Simulation summary

Task: estimate the HSE06 result for monoclinic GeZnO2 (P2_1/m) (fixed SnZnO2 cell).
Answer: calculated electronic band gap 1.99 eV

Task: estimate the HSE06@PBE result for InGa2N3 (Cmc21).
Answer: calculated electronic band gap 2.15 eV

Task: estimate the r2SCAN+rVV10 result for trigonal Y2Ge2Te5 (P3m1) (43% unlike-species pairs, P3m1 ordering).
Answer: calculated electronic band gap 0.21 eV

Task: estimate the PBE+D3 result for trigonal Cu2AuCl3 (P-3m1).
Answer: calculated electronic band gap 0.00 eV